| crystal | case | method | remark | ΔE$_{r}$ (each adsorbed species calculated separately) [eV] |
|---|---|---|---|---|
| reaction Al(Me-amd)(CH3)* → Al(CH3)* + Me-amd* on Ru(10-11) | Me-amd: N,N'-dimethylacetamidinate | RPBE//rev-vdW-DF2 | this method puts whole depositions too far uphill | -0.36 |
| CH$_{2}$CHC* dissociation to CHCHC* + H* at the (110) surface of molybdenum | - | rev-vdW-DF2 | not checked against measurements | -0.47 |